Calculations on monoclinic Cr2SeS2 in No. 15 with r²SCAN yield a magnetic moment of 1.20 μB/atom.
With r²SCAN, we obtain for tetragonal Pb3BaLi in No. 107 a magnetic moment of 0.00 μB/atom.
Calculations on orthorhombic InSrCl3 in No. 36 with r²SCAN+rVV10 yield a magnetic moment of 0.00 μB/atom.
Calculations on monoclinic HfLi2O3 in No. 15 with r²SCAN yield a magnetic moment of 0.00 μB/atom.